Simulation summary

Task: estimate the optB88-vdW result for a W-on-Ti substitution (site 2 of 3) in trigonal Ti3TaGa2N2 (P3m1) (1 in 12).
Answer: density of states within about 0.4 eV of the Fermi level 0.470 states/eV per atom

Q: What does r2SCAN+SOC give for a Li-on-Bi substitution in anti-ThCr2Si2-type La2BiO2 (1 in 5)?
A: The density of states within about 0.4 eV of the Fermi level is 0.181 states/eV per atom.

Task: estimate the r2SCAN+D3(BJ)-ATM result for Au5AgGa2 (I4/mcm).
Answer: density of states within about 0.4 eV of the Fermi level 0.238 states/eV per atom

Task: estimate the r2SCAN meta-GGA result for a neutral Hf vacancy (12-fold site) in monoclinic Hf3Cu6Ga5 (C2/m) (28-atom cell).
Answer: density of states within about 0.4 eV of the Fermi level 0.412 states/eV per atom

Task: estimate the HSE12s result for an Au-on-Nb substitution in hexagonal Nb3Te4 (P63/m) (16.7% Au).
Answer: density of states within about 0.4 eV of the Fermi level 0.326 states/eV per atom

Task: estimate the optPBE-vdW result for a Mg-on-Au substitution in orthorhombic CaAuBi (Cmc21) (1 in 8).
Answer: density of states within about 0.4 eV of the Fermi level 0.295 states/eV per atom

Q: What does HSE06 hybrid DFT give for rhombohedral Hf3Ru4Al (R-3m)?
A: The density of states within about 0.4 eV of the Fermi level is 0.316 states/eV per atom.

Task: estimate the SOGGA11 result for monoclinic In8N4P2SbAs (Cm).
Answer: density of states within about 0.4 eV of the Fermi level 0.140 states/eV per atom